Calculations on HgSnSeTe [Pmc2_1] with rVV10 (remark: without LO-TO splitting) yield a top zone-centre optical mode of 152 cm^-1. Calculations on VTa2NbC4 [P4/mmm] with DFT-r2SCAN yield a mass density of 10.74 g cm⁻³, an average nearest-neighbour interatomic distance of 2.150 Å, an a-axis lattice constant of 3.119 Å, a unit-cell parameter c of 8.804 Å and an average V-site bond length (6 nearest neighbors) of 2.182 Å. With r2SCAN-L, we obtain for GaPtMgCaO6 [R3] a volume of 11 A^3/atom. With DFT-r2SCAN, we obtain for Ge9C [R3m] (+0.8% uniaxial strain along [0001]) a minimum optical phonon frequency ω_min at the Γ point (imaginary modes negative) of 51.27 cm^-1. With DFT (LDA), we obtain for TlCs4I4Cl [I4] (under uniaxial strain of -0.8% in the [100] direction) a theoretical direct band gap of 3.531 eV. With optB88-vdW, we obtain for TiAl3-type InPd3 [I4/mmm] (under uniaxial strain of +0.75% in the [110] direction) a volume of 16 A^3/atom. Calculations on AlNaSe2 [C2] (under uniaxial strain of -2.4% in the [010] direction) with DFT-HSE06 yield a theoretical direct band gap of 3.791 eV. With BLYP, we obtain for Co8RhNi [P4/m] an E_f of 0.0 eV per atom. With DFT-PBEsol, we obtain for Al2Rh4NbTi [Pmm2] (lattice parameters set to TiNbCo4Al2 values) an electrical resistivity at 300 K of 51 μΩ cm. Calculations on ordered Si0.5Sn0.5 [Cm] (at p = 1.5 GPa) with DFT-HSE06 (remark: doubtful) yield a theoretical band gap of 0.3 eV. Calculations on BiZn2Pb2SbF2 [P4mm] with DFT-HSE06 yield a minimum optical phonon frequency ω_min at the Γ point (imaginary modes negative) of 13.86 cm^-1. Calculations on PbAu5 [R32] with DFT-HSE06 yield an E_f of 0.0 eV per atom.